{"formula": "MoSeS/Bi2Te3 bilayer", "xc": "r2SCAN+rVV10 with HSE06 band edges", "barrier height for electrons going from the bottom layer to the top layer [eV]": 0.834}
{"formula": "HfS3 on BiITe", "xc": "r2SCAN+rVV10 with HSE06 band edges", "barrier height for electrons going from the bottom layer to the top layer [eV]": 0.129}
{"formula": "arsenene on MgAl2Se4", "xc": "r2SCAN+rVV10 with HSE06 band edges", "barrier height for electrons going from the bottom layer to the top layer [eV]": -0.268}
{"formula": "SnSe2 on Bi2Te3", "xc": "r2SCAN+rVV10 with HSE06 band edges", "barrier height for electrons going from the bottom layer to the top layer [eV]": 0.182}